Y2In3Ga3N8 in P3m1
functional: hybrid DFT (HSE06)
computed band gap: 1.58 eV

HfNi4 in I4/m, on the lattice of TaNi4
functional: HISS
computed band gap: 0.00 eV

Cd2Ge2AsP3 in C2
functional: HISS
computed band gap: 1.90 eV

CsBeSb in P-6m2
functional: rSCAN
computed band gap: 0.94 eV

In$_{5}$GaAs$_{2}$P$_{2}$Sb$_{2}$ in C2, No. 5
functional: N12
computed band gap: 0.00 eV

GeSi5 in P3m1, at 0.5 GPa
functional: GFN1-xTB (tight binding)
computed band gap: 0.46 eV

Ca2Zn3CdSe2Te4 in C2
functional: vdW-DF2
computed band gap: 0.64 eV

zincblende beryllium selenide, -1.2% equibiaxial strain in (111)
functional: CAM-B3LYP
computed band gap: 6.38 eV
measured: unstrained BeSe (F-43m): band gap 4.2 eV